Calculated properties

compound	space group	functional	result
ZnAu5Mg	No. 123	r2SCAN	nearest neighbours (Au–Zn) 2.63 Å; nearest neighbours (Mg–Au) 2.90 Å
Pt3ScY2Si4	No. 115	r2SCAN	colour CIELAB (L*) 75; colour CIELAB (a*) 2; colour CIELAB (b*) 7; colour CIELAB (C*) 7
ZnCo5Ta2B2	No. 127	r2SCAN	mean Bader basin volume (Ta) 12.8 Å³; mean Bader basin volume (Co) 11.2 Å³; mean Bader basin volume (Zn) 11.6 Å³; mean Bader basin volume (B) 7.8 Å³
AlTaHfC	No. 187	r2SCAN	unscreened plasma energy of free electrons 3.65 eV; least unscreened plasma energy over polarisations 3.09 eV; lowest plasmon 19.54 eV; sunlight absorbed by an opaque piece 48 %; daylight through a 10 nm film 29 %; width of hyperbolic range 0.00 eV